When the reaction Hf(MeCp)2Me(OMe) → Hf(MeCp)2(OMe)* + Me* (Hf(MeCp)2Me(OMe) = methoxo(methyl)bis(methylcyclopentadienyl)hafnium) on clean (110) surface of molybdenum (1.12 nm² cell) is calculated with rev-vdW-DF2//r²SCAN+rVV10 (remark: not checked against measurements), the reaction energy (from the separated reactants to the adsorbed products, with the surface annealed) is -3.03 eV.
When the reaction CoCl2* + Al* → AlCl* + CoCl* on Co(0001) is calculated with r²SCAN+rVV10//rev-vdW-DF2 (remark: this method puts whole depositions too far uphill), the reaction energy (each species adsorbed separately) is -0.74 eV.
We ran RPBE//rev-vdW-DF2 on the N-transfer step from adsorbed NHN to the Ru(10-15) surface, NHN* → NH* + N* (remark: not checked against measurements) and found that its reaction energy (each species adsorbed separately) is -1.35 eV.
When the reaction CH2CH* → C2H2* + H* on N-terminated ε-TaN(10-11) is calculated with RPBE//rev-vdW-DF2 (remark: not checked against measurements), the reaction energy (each species adsorbed separately) is -0.94 eV.
When the reaction Si-CH3 + HBr → Si-Br + CH4 of one molecule with one Si-CH3 bond in methyl-terminated OSG (SiCOH) with Me/Si ≈ 0.67 (Si27C18O45H54 cell) (at one 1.84 Å bond picked as typical, with the attacked Si bonded to 3 O and 1 C, and the leaving C to 3 H and 1 Si at angles of 110°, 112° and 112° to the bond) is calculated with PBE0-D3(BJ) on r²SCAN+rVV10 geometries (remark: the same calculation in r2SCAN+rVV10 missed its lab check on reaction energies; the glass is a bond-switching model), the reaction energy (from the free gas and the empty glass, with the by-product removed to the gas, negative if favourable) is -1.00 eV.
When the reaction [C6H6N]* + HfCl4 → Cl* + [C6H6N]HfCl3 at a full inhibitor layer of aniline (bound by aniline + OH* → C6H6N* + H2O; 4.2 per nm²) on Cu2O(100) with 5.6×10¹⁴ cm⁻² bridging OH (copper native oxide model) (1.43 nm² cell) is calculated with optB88-vdW//r²SCAN+rVV10 (remark: not checked against measurements), the reaction energy (from the separated reactants to the separated products) is 0.59 eV.
When the reaction Mg-O + H2O → Mg-OH + H-O of one molecule with one Mg-O bond in MgAl2O4 in the amorphous state (mean over 3 typical bonds) is calculated with r²SCAN+rVV10 (remark: this method missed its lab check on reaction energies; a learned potential made the glass; the search is unsure in glasses with a metal; at some sites the attacked bond doesn't fully break), the reaction energy (from the free gas and the empty glass, negative if favourable) is 0.53 eV.
We ran optB88-vdW//r²SCAN+rVV10 on the reaction O-H* + BuCN → O-(BuCN·H)* (BuCN = pentanenitrile) on OH-terminated amorphous Al2O3 (7.2 OH nm⁻²) (1.11 nm² cell) (remark: not checked against measurements; one patch of a glass that a learned potential made; the slab has a lower form) and found that its reaction energy (from the separated reactants to the adsorbed products) is -0.76 eV.
We ran r²SCAN+rVV10//rev-vdW-DF2 on AlH3Br(ads) → AlH2Br(ads) + H(ads) on Al-terminated Al3Ti(110) (remark: this method puts whole depositions too far uphill) and found that its reaction energy (each species adsorbed separately) is -0.11 eV.
We ran r²SCAN+rVV10//rev-vdW-DF2 on *Ta(C2H4)F4 → *TaF4 + *C2H4 on the Al-terminated (110) facet of Al3Ta (remark: this method puts whole depositions too far uphill) and found that its reaction energy (each species adsorbed separately) is 0.67 eV.
We ran rev-vdW-DF2 on H loss from adsorbed CH3CH to give CH2CH* and H* on β-Mo2N(001) with Mo/N termination (remark: not checked against measurements) and found that its reaction energy (each species adsorbed separately) is -0.25 eV.
When the reaction Ru(CH3C(O)CC(CH3)O)(acac)(CO)2* → Ru(acac)(CO)2* + CH3C(O)CC(CH3)O* on Al-terminated RuAl(100) (acac: acetylacetonate) is calculated with rev-vdW-DF2 (remark: this method puts whole depositions too far uphill; a bond is so stretched that an adsorbate may be little more than its pieces), the reaction energy (each species adsorbed separately) is -1.30 eV.
We ran optB88-vdW//r²SCAN+rVV10 on the reaction [S]* + HfCl4 → Cl* + [S]HfCl3* at a full inhibitor layer of 1,2-ethanedithiol (bound by ethanedithiol → C2H4* + 2 S* + H2; 2.0 per nm²) on clean (110) surface of tungsten (1.48 nm² cell) (remark: not checked against measurements) and found that its reaction energy (from the separated reactants to the adsorbed products) is -0.89 eV and its reaction energy (from the separated reactants to the separated products) is 3.10 eV.
When H scission step SiHOC(CH3)(CHC(CH3)(O))* → SiOC(CH3)(CHC(CH3)(O))* + H* on the (111) facet of Rh is calculated with rev-vdW-DF2 (remark: not checked against measurements), the reaction energy (each species adsorbed separately) is -0.11 eV.
When the reaction Si-CH3 + NH3 → Si-NH2 + CH4 of one molecule with one Si-CH3 bond in organosilica glass (SiCOH) with equimolar CH3 and Si (model composition Si22C22O33H66) (at one 1.84 Å bond picked for a low transition state, with the attacked Si bonded to 3 O and 1 C, and the leaving C to 3 H and 1 Si at angles of 110°, 111° and 113° to the bond) is calculated with rev-vdW-DF2 on r²SCAN+rVV10 geometries (remark: the same calculation in r2SCAN+rVV10 missed its lab check on reaction energies; the glass is a bond-switching model), the reaction energy (from the free gas and the empty glass, with the by-product removed to the gas, negative if favourable) is -0.64 eV.
When the reaction CH3NC(CH3)(O)NCH3* → CH3NC(CH3)O* + CH3N* on Ir(111) is calculated with r²SCAN+rVV10//rev-vdW-DF2 (remark: not checked against measurements), the reaction energy (each species adsorbed separately) is -1.84 eV.
When SiI(ads) → I(ads) + Si(ads) on δ-Ni2Si(100) (Ni-terminated, cell axes b < a < c) is calculated with rev-vdW-DF2 (remark: not checked against measurements; a bond is so stretched that an adsorbate may be little more than its pieces; the surface itself rearranges), the reaction energy (each species adsorbed separately) is -0.52 eV.
When the reaction Ta(NMe2)5 → C10H29N5Ta* + H* (by C-H scission; Ta(NMe2)5 = pentakis(dimethylamido)tantalum) at a full inhibitor layer of acetylacetone (enol) (bound by Hacac → C5H7O2* + ½ H2; 2.7 per nm²) on clean (111) surface of copper (1.48 nm² cell) is calculated with r²SCAN+rVV10 (remark: not checked against measurements; a product has no bond to the surface, and might desorb; the inhibitors move aside, over an unknown barrier), the reaction energy (from the separated reactants to the adsorbed products) is 0.17 eV.
When the reaction CH2CCH2* → CH2CCH* + H* on Al/Rh-terminated RhAl(110) is calculated with rev-vdW-DF2 (remark: not checked against measurements), the reaction energy (each species adsorbed separately) is -0.29 eV.
When *Al(N(CH3)2)3 + *CuI → *Al(N(CH3)2)3I + *Cu over θ-CuAl2(001) (Al-terminated) is calculated with RPBE//rev-vdW-DF2 (remark: this method puts whole depositions too far uphill; the surface itself rearranges), the reaction energy (each species adsorbed separately) is 0.56 eV.
When the reaction TaCp(CO)* → Ta(Cp)* + CO* on Si-terminated TaSi2(10-12) is calculated with RPBE//rev-vdW-DF2 (remark: this method puts whole depositions too far uphill; the surface itself rearranges), the reaction energy (each species adsorbed separately) is -0.78 eV.
We ran r²SCAN+rVV10 on the reaction [C5H6N]* + Ru(tmm)(CO)3 → [C5H6N]Ru(tmm)(CO)2* + CO (Ru(tmm)(CO)3 = tricarbonyl(trimethylenemethane)ruthenium) at a full inhibitor layer of pyridine (bound by pyridine + H* → C5H6N*; 1.4 per nm²), less one molecule per cell, on amorphous TiO2 with 4.1 OH per nm² (1.46 nm² cell) (remark: not checked against measurements; a product has no bond to the surface, and might desorb; one patch of a glass that a learned potential made) and found that its reaction energy (from the separated reactants to the adsorbed products) is 1.16 eV and its reaction energy (from the separated reactants to the separated products) is 1.43 eV.
We ran r²SCAN+rVV10 on the reaction NH2* + MeSO3H → O3SMe* + NH3 (MeSO3H = methanesulfonic acid) on amorphous Si3N4 with 4.3 NH2 and 4.3 NH per nm² (1.16 nm² cell) (remark: not checked against measurements; its edge-sharing tetrahedra may be unusually reactive; one patch of a glass that a learned potential made; the slab has a lower form) and found that its reaction energy (from the separated reactants to the adsorbed products) is -1.37 eV, its reaction energy (from the separated reactants to the separated products) is -1.02 eV and its desorption energy of the gaseous product is 0.35 eV.
We ran r²SCAN+rVV10//rev-vdW-DF2 on the reaction CoCp(CO)* → Co(CO)* + (Cp)* on Co/Si-terminated CoSi(100) (remark: this method puts whole depositions too far uphill; the energy of spin polarization is rev-vdW-DF2's; the slab's lower magnetic state isn't used) and found that its reaction energy (each species adsorbed separately) is 1.12 eV.
When the dissociation of SiHN(C(CH3)(NCH3))(CH3)* into Me-amd* and SiH* on the Si-terminated IrSi(011) surface (axes b < a < c) (Me-amd: N,N'-dimethylacetamidinate) is calculated with optB88-vdW//rev-vdW-DF2 (remark: not checked against measurements), the reaction energy (each species adsorbed separately) is 0.44 eV.
We ran RPBE//rev-vdW-DF2 on Al(CH3)2Cl* → Al(CH3)Cl* + CH3* on Ni(111) (remark: this method puts whole depositions too far uphill; a bond is so stretched that an adsorbate may be little more than its pieces; a pose with a barely broken bond is lower) and found that its reaction energy (each species adsorbed separately) is -0.50 eV.
When the reaction C2H4(g) → C2H4* (addition to dangling bonds; one C atom bonds to each site) at two top atoms that surface each other across a trough (bare Si and bare C) on otherwise H-covered 4H-SiC(11-20) (1.07 nm² cell) is calculated with r²SCAN+rVV10 (remark: not checked against measurements), the reaction energy (from the separated reactants to the product) is -3.69 eV.
When the reaction O-[C3H9Si]* + Hf(NEtMe)4 → O-Hf(NEtMe)3* + [C3H9Si]NEtMe (Hf(NEtMe)4 = tetrakis(ethylmethylamido)hafnium) at a full inhibitor layer of (dimethylamino)trimethylsilane (bound by SiMe3(NMe2) + H* → SiC3H9* + C2H7N; 2.8 per nm²) on OH-terminated amorphous SiO2 (4.1 OH nm⁻²) (1.45 nm² cell) is calculated with rev-vdW-DF2//r²SCAN+rVV10 (remark: not checked against measurements; one patch of a glass that a learned potential made; the slab has a lower form), the reaction energy (from the separated reactants to the adsorbed products) is -0.05 eV and the reaction energy (from the separated reactants to the separated products) is -0.18 eV.
We ran r²SCAN+rVV10//rev-vdW-DF2 on the reaction SiHCl* → SiH* + Cl* on Si-terminated ZrSi2(021) (axes c < a < b) (remark: not checked against measurements) and found that its reaction energy (each species adsorbed separately) is -0.87 eV.
We ran r²SCAN+rVV10//rev-vdW-DF2 on Al(CH3CH(CH2)CH3)2F* → Al(CH3CH(CH2)CH3)F* + CH3CH(CH2)CH3* on the Al/Co-terminated CoAl(110) surface (remark: this method puts whole depositions too far uphill; the slab's lower magnetic state isn't used) and found that its reaction energy (each species adsorbed separately) is -0.41 eV.
When the reaction SiH2N(C(CH3)(NCH3))(CH3)* → SiHN(C(CH3)(NCH3))(CH3)* + H* on Ni/Si-terminated NiSi(111) is calculated with rev-vdW-DF2 (remark: not checked against measurements; the surface itself rearranges), the reaction energy (each species adsorbed separately) is -0.27 eV.
We ran optB88-vdW//rev-vdW-DF2 on HCHO(ads) → HCO(ads) + H(ads) on tetragonal MoSi2(110) (Mo/Si termination) (remark: not checked against measurements) and found that its reaction energy (each species adsorbed separately) is 0.02 eV.